Calculated properties

Compound, System, Theory, Remark, Core-electron binding energy shift ΔCEBE of O 1s from the O mean in the defect-free film [eV]
low-density a-InGaZnO₄ (ρ = 4.75 g/cm³), "O atom (neighbours Ga at 1.84 Å (which has 4 O), Zn at 1.94 Å (4 O), In at 2.12 Å (5 O)), defect-free, quenched sample 8", HSE06 ΔSCF on r2SCAN geometries, not checked against measurements; a learned potential made the glass, -0.21